First-principles data

HfRuSi [P6̄2m]; DFT-PBE; net spin moment: 0.00 μ_B/atom
Tm₆TlIn [Fm3̄m]; DFT-r2SCAN (remark: 4f moments left out); net spin moment: 0.39 μ_B/atom
Ba2CuSnO5 [P4/mmm]; r2SCAN+rVV10; net spin moment: 0.00 μ_B/atom
BaBeSe₂ [C2/c]; DFT-PBE; net spin moment: 0.00 μ_B/atom